{"formula": "Ge3Si2C", "sg": "No. 119", "case": "2.5 GPa", "xc": "GFN1-xTB (tight binding)", "calculated band gap [eV]": 0.0}
{"formula": "MgZrZn", "sg": "No. 129", "xc": "LDA", "density of states within about 0.2 eV of the Fermi level [states/eV per atom]": 0.586}
{"formula": "Ti2WPd", "sg": "Immm", "xc": "HSE06", "volume [Å³ per atom]": 15}
{"formula": "KLaZr2O6", "sg": "No. 44", "xc": "GW (G0W0@PBEsol)", "calculated band gap [eV]": 5.4}
{"formula": "HfNi5", "sg": "Cmmm", "xc": "SCAN", "remark": "doubtful: it includes the strain energy of another functional's geometry", "formation energy [eV per atom]": -0.3}
{"formula": "FeNiSi8", "sg": "No. 65", "xc": "BEEF-vdW", "volume [Å³ per atom]": 14}
{"formula": "RuPt", "sg": "No. 51", "xc": "AM05+SOC", "density of states within about 0.4 eV of the Fermi level [states/eV per atom]": 1.456}
{"formula": "PtAl", "sg": "No. 12", "xc": "MS-PBEl", "density of states within about 0.2 eV of the Fermi level [states/eV per atom]": 0.184, "mean Fermi velocity [10⁵ m/s]": 7.863, "energy relative to the P213 structure [meV/atom]": 70.74}